{"formula": "YMn8Ga4", "sg": "I-4m2", "xc": "r²SCAN", "remark": "the magnetic order is undecided", "maximum local magnetic moment [Bohr magnetons]": 3.59, "spontaneous magnetization [T]": 0.00, "magnitude of the spin polarisation P at the Fermi energy [%]": 0.00, "energy change from FM to the most stable non-FM ordering [meV per magnetic atom]": -164}